Simulation summary

Formula & Symmetry & Theory & Result \\
\hline
LaIn$_2$Bi$_3$ & Cmmm & r2SCAN+rVV10 & interband imaginary permittivity ε″ at 3 eV 15; interband imaginary permittivity ε″ at 5 eV 4.7 \\
Sc$_4$Ir$_2$PtZn & R-3m & r2SCAN & interband imaginary permittivity ε″ at 0.5 eV 92; interband imaginary permittivity ε″ at 0.75 eV 72; interband imaginary permittivity ε″ at 1 eV 62; interband imaginary permittivity ε″ at 1.25 eV 25; interband imaginary permittivity ε″ at 1.5 eV 13; interband imaginary permittivity ε″ at 2 eV 9.5 \\
TiCu$_2$Zn & P4/mmm & r2SCAN & interband imaginary permittivity ε″ at 0.5 eV 49; interband imaginary permittivity ε″ at 0.75 eV 40; interband imaginary permittivity ε″ at 1 eV 25; interband imaginary permittivity ε″ at 1.25 eV 15; interband imaginary permittivity ε″ at 1.5 eV 10; interband imaginary permittivity ε″ at 2 eV 8.7 \\
La$_5$BiS$_4$ & C2/m & r2SCAN+rVV10 & interband imaginary permittivity ε″ at 0.5 eV 50; interband imaginary permittivity ε″ at 0.75 eV 15; interband imaginary permittivity ε″ at 1 eV 6.9; interband imaginary permittivity ε″ at 1.25 eV 4.0; interband imaginary permittivity ε″ at 1.5 eV 3.4; interband imaginary permittivity ε″ at 2 eV 3.0 \\
ZrCuAs$_2$ & P4/nmm & r2SCAN & interband imaginary permittivity ε″ at 3 eV 16; interband imaginary permittivity ε″ at 5 eV 10 \\
Ti$_5$Fe$_6$Al & Immm & r2SCAN & interband imaginary permittivity ε″ at 3 eV 30; interband imaginary permittivity ε″ at 5 eV 9.7 \\
Cu$_6$AlSi & P4/mmm & r2SCAN & interband imaginary permittivity ε″ at 0.5 eV 63; interband imaginary permittivity ε″ at 0.75 eV 29; interband imaginary permittivity ε″ at 1 eV 18; interband imaginary permittivity ε″ at 1.25 eV 12; interband imaginary permittivity ε″ at 1.5 eV 9.8; interband imaginary permittivity ε″ at 2 eV 9.5 \\
BaMg$_7$Zn$_5$ & Imm2 & r2SCAN & interband imaginary permittivity ε″ at 0.5 eV 121; interband imaginary permittivity ε″ at 0.75 eV 85; interband imaginary permittivity ε″ at 1 eV 58; interband imaginary permittivity ε″ at 1.25 eV 58; interband imaginary permittivity ε″ at 1.5 eV 45; interband imaginary permittivity ε″ at 2 eV 21 \\
YMgAu$_6$ & C2/m & r2SCAN & interband imaginary permittivity ε″ at 0.5 eV 76; interband imaginary permittivity ε″ at 0.75 eV 58; interband imaginary permittivity ε″ at 1 eV 42; interband imaginary permittivity ε″ at 1.25 eV 33; interband imaginary permittivity ε″ at 1.5 eV 24; interband imaginary permittivity ε″ at 2 eV 11 \\
Sc2NiB6 & Pbam & r2SCAN & interband imaginary permittivity ε″ at 3 eV 12; interband imaginary permittivity ε″ at 5 eV 7.7 \\
RbIrCdIn$_2$ & P4/mmm & r2SCAN & interband imaginary permittivity ε″ at 0.5 eV 0.35; interband imaginary permittivity ε″ at 0.75 eV 0.13; interband imaginary permittivity ε″ at 1 eV 0.19; interband imaginary permittivity ε″ at 1.25 eV 0.78; interband imaginary permittivity ε″ at 1.5 eV 3.7; interband imaginary permittivity ε″ at 2 eV 12 \\
Ba3Sn2Ge2 & Immm & r2SCAN & interband imaginary permittivity ε″ at 3 eV 11; interband imaginary permittivity ε″ at 5 eV 6.3 \\